| Compound | Space group | Functional | Remark | Result |
|---|---|---|---|---|
| Mn3N | P-6m2 | PET-OMat-S (machine-learned potential) | without LO-TO splitting | maximum zone-center phonon frequency (no LO-TO splitting) 575 cm^-1 |
| ScHfSnN | P-6m2 | r²SCAN | - | ΔE_f -1.29 eV atom⁻¹ |